Q: What does LDA give for rock-salt TlBr (Fm-3m) (remark: without LO-TO splitting)?
A: The highest-frequency Γ mode without LO–TO splitting is 68 cm^-1.
Measurements on TlBr (Pm-3m) find a zone-centre TO phonon of 43 cm⁻¹ (table mostly at 300 K).